DFT results

HSE06+D3 predicts that C2H12Ga2N2 (P21/c) has a calculated band-gap energy of 6.07 eV.

DFT-PBEsol predicts that cubic SnRhTiLi (F-43m) (lattice parameters set to LiZrRhSn values) has a bulk modulus of 93 GPa.

PET-OMat-S (machine-learned potential) gives tetragonal Al2NiPt2Ru3 (P4/mmm) a VRH shear modulus G of 109.0 GPa, a Young's modulus (Voigt–Reuss–Hill average) of 280.3 GPa, a C11 of 346.3 GPa, a C12 of 149.4 GPa, a C13 of 177.4 GPa and a C33 of 268.4 GPa.

v2-sregTM gives monoclinic ordered LaMg2.5Zn1.5 (C2) a N(E) within ~0.2 eV of EF of 0.789 states/eV per atom.

PBEsol+DMFT gives WC-type MoP ((11-20)-plane biaxial strain: +2%, cell clamped out of plane) a largest local d moment surviving at long times in the paramagnet of 0.070 Bohr magnetons, a maximum instantaneous local moment of a d shell of 1.730 Bohr magnetons and a quasiparticle mass enhancement of 1.097.

MACE-MPA-0 (machine-learned potential) gives orthorhombic Ni2AlRu6Nb3 (Immm) a lowest optical-branch frequency at the BZ center (negative for an imaginary mode) of 63.27 cm-1.

SevenNet-0 (machine-learned potential) gives La8Pd2Se2S3O (C2/m) (at 4.5 GPa) a volume per atom of 24.7 Å³ per atom.

r2SCAN+D3(BJ) gives CO2-III (Cmce) (+2.4% uniaxial strain along [100]) an effective mass of electrons of 0.70 m₀.

DFT-HSE06 predicts that rhombohedral Pb2Se3 (R-3c) (remark: doubtful: the cell's symmetry or starting geometry may have kept it from a lower structure) has a calculated band-gap energy of 0.00 eV.

DFT-HSE06 gives monoclinic BaSiP2O8 (C2/m) a calculated band-gap energy of 7.43 eV.

DFT-PBEsol predicts that triclinic BiCdAsO5 (P-1) (biaxially strained by +3% in the (001) plane) has a ΔE vs. the undeformed cell of 7.041 meV per atom and an avg. in-plane stress (+ = tension) of 2.679 GPa.

SevenNet-0 (machine-learned potential) predicts that Ta8Nb2VMo (I4/mmm) has a bulk modulus of 207 GPa.